MgWPd6 (space group P4/mmm), neutral magnesium-on-palladium antisite (next to 2 Mg, 8 Pd and 2 W), simulation box of 32 atoms by r2SCAN+SOC → density of electronic states g(E) within roughly 0.4 eV on either side of the Fermi level 0.512 states/eV per atom
V2WRh (space group P4/mmm), cobalt at the rhodium position, site fraction 1/8 by r2SCAN+rVV10 → density of electronic states g(E) within roughly 0.4 eV on either side of the Fermi level 0.938 states/eV per atom, electron spin polarization in an energy window around E_F 19.21 %, total spin moment m_s of the cell 5.586 μ_B, largest atomic spin magnetic moment 1.659 μ_B
PtSn2 (space group P2_1/c) by r2SCAN-L → density of electronic states g(E) within roughly 0.4 eV on either side of the Fermi level 0.429 states/eV per atom
TiCoPtAl (space group I-4m2), zirconium at the titanium position, site fraction 1/8 by HSE12s (remark: doubtful: the average over energy may be far from the value at the Fermi level itself, and can even change the other way) → density of electronic states g(E) within roughly 0.4 eV on either side of the Fermi level 0.103 states/eV per atom
Y2Ru3CoSi4 (space group P-4m2) by HSE06 hybrid DFT → density of electronic states g(E) within roughly 0.4 eV on either side of the Fermi level 0.326 states/eV per atom
TiCoAl (space group P6_3/mmc) by HSE06 hybrid DFT (remark: doubtful: the average over energy may be far from the value at the Fermi level itself, and can even change the other way) → density of electronic states g(E) within roughly 0.4 eV on either side of the Fermi level 0.189 states/eV per atom
Ti2Co3Ni4Al5 (space group P4mm) by r2SCAN meta-GGA → density of electronic states g(E) within roughly 0.4 eV on either side of the Fermi level 0.648 states/eV per atom
Ti5Cu2Ni (space group I4/mmm) by r2SCAN+rVV10 (remark: doubtful: the average over energy may be far from the value at the Fermi level itself, and can even change the other way) → density of electronic states g(E) within roughly 0.4 eV on either side of the Fermi level 1.466 states/eV per atom
Y4ScSe7 (space group Cm), sulfur at the selenium position (site 5 of 7), site fraction 1/21 by r2SCAN+SOC → density of electronic states g(E) within roughly 0.4 eV on either side of the Fermi level 0.218 states/eV per atom
Ir3SeSTe4 (space group Cm) by HSE06 hybrid DFT → density of electronic states g(E) within roughly 0.4 eV on either side of the Fermi level 0.146 states/eV per atom
Mg3Pd4In2 (space group P-3m1), neutral Mg-on-In antisite, 36-atom cell by r2SCAN meta-GGA → density of electronic states g(E) within roughly 0.4 eV on either side of the Fermi level 0.354 states/eV per atom
Y2Ni4Ga3Si (space group P-4m2), neutral nickel-on-gallium antisite (4-fold site), simulation box of 30 atoms by HSEsol → density of electronic states g(E) within roughly 0.4 eV on either side of the Fermi level 0.492 states/eV per atom
ZrTiNi2Ge4 (space group P4mm), Bi substituting for Ge (site 1 of 3), 1 in 16 by r2SCAN meta-GGA → density of electronic states g(E) within roughly 0.4 eV on either side of the Fermi level 0.657 states/eV per atom
Ca3LaY3Te8 (space group R-3m) by r2SCAN+SOC → density of electronic states g(E) within roughly 0.4 eV on either side of the Fermi level 0.329 states/eV per atom
YTe2 (space group P4/nmm), neutral N interstitial, 24-atom cell by HSE03 (remark: doubtful) → density of electronic states g(E) within roughly 0.4 eV on either side of the Fermi level 0.325 states/eV per atom
Y8P3S4 (space group C2/m) by LAK → density of electronic states g(E) within roughly 0.4 eV on either side of the Fermi level 0.352 states/eV per atom
Ca2AgGa6Sn (space group C222), titanium at the calcium position, site fraction 1/6 by SOGGA11 → density of electronic states g(E) within roughly 0.4 eV on either side of the Fermi level 0.340 states/eV per atom
NiAuSnSb (space group P3m1), cadmium at the tin position, site fraction 1/9 by HISS → density of electronic states g(E) within roughly 0.4 eV on either side of the Fermi level 0.278 states/eV per atom
SrCuGa2Al (space group I-4m2), germanium at the gallium position, site fraction 1/10 by r2SCAN meta-GGA → density of electronic states g(E) within roughly 0.4 eV on either side of the Fermi level 0.320 states/eV per atom
La6NiSn2 (space group Fm-3m), copper at the nickel position, site fraction 1/4 by HISS → density of electronic states g(E) within roughly 0.4 eV on either side of the Fermi level 0.855 states/eV per atom
MgPd2As (space group Pnma), neutral Pd-on-Mg antisite, 32-atom cell by HSE06 hybrid DFT → density of electronic states g(E) within roughly 0.4 eV on either side of the Fermi level 0.284 states/eV per atom
La3YAu4Ge4 (space group C2/m) by r2SCAN meta-GGA → density of electronic states g(E) within roughly 0.4 eV on either side of the Fermi level 0.406 states/eV per atom, ΔH_mix relative to LaAuGe (P63/mmc) and YAuGe (P63/mmc) 4.462 meV atom⁻¹
Ti3Sn (space group Pm-3m), germanium at the tin position, site fraction 1/8 by HSE06 hybrid DFT → density of electronic states g(E) within roughly 0.4 eV on either side of the Fermi level 0.895 states/eV per atom
Sc4IrPd3 (space group P4/mmm), neutral iridium-on-scandium antisite (next to 4 Ir, 4 Pd and 6 Sc), simulation box of 32 atoms by r2SCAN+SOC → density of electronic states g(E) within roughly 0.4 eV on either side of the Fermi level 0.609 states/eV per atom